* Mg₂Ga₂S₂Se₃ in P-3m1: r2SCAN+D3(BJ) hole mass (harmonic mean over directions) 0.566 m_e, shear modulus (Hill average) 22.51 GPa, Young's modulus (Hill average) 56.43 GPa, elastic constant C11 104.4 GPa, elastic constant C12 40.15 GPa
* Hg₃Be₅S₇Se in P3m1: BEEF-vdW hole mass (harmonic mean over directions) 0.611 m_e
* Ba2InGaO5 in Cm, +1% biaxial strain in the (001) plane: SG4 hole mass (harmonic mean over directions) 4.443 m_e, energy relative to the unstrained cell 1.343 meV/atom, mean in-plane stress, positive in tension 1.486 GPa
* NaAg3C4N4S4 in P1: PBEsol (remark: doubtful) hole mass (harmonic mean over directions) 2.006 m_e
* NaNCO in Cmcm, external pressure of 8 GPa: LDA (remark: doubtful) hole mass (harmonic mean over directions) 3.550 m_e
* ZnGa₂SnO₆ in R3, uniaxially strained by +2% along [11-20]: HSE06 (remark: doubtful) hole mass (harmonic mean over directions) 2.186 m_e
* high quartz (silica), uniaxially strained by +0.8% along [0001]: r2SCAN (remark: doubtful) hole mass (harmonic mean over directions) 2.631 m_e
* In₄Al₃P₆Sb in R3m: r2SCAN hole mass (harmonic mean over directions) 0.297 m_e, shear modulus (Hill average) 37.72 GPa, Young's modulus (Hill average) 96.14 GPa, elastic constant C11 127.7 GPa, elastic constant C12 45.29 GPa
* MgSiAsP in P1, P1-ordered, unlike-pair fraction 58%: PBEsol hole mass (harmonic mean over directions) 0.291 m_e, energy relative to the I212121 order -0.449 meV/atom
* Ca₂Sc₂O₅ in C2/m: LDA (remark: doubtful) hole mass (harmonic mean over directions) 1.432 m_e
* C₂₂H₁₂O₂ in P1: mTASK hole mass (harmonic mean over directions) 4.521 m_e
* Ho₂CN₂O₂ in P-3m1, external pressure of 10 GPa: PBEsol (remark: doubtful) hole mass (harmonic mean over directions) 8.168 m_e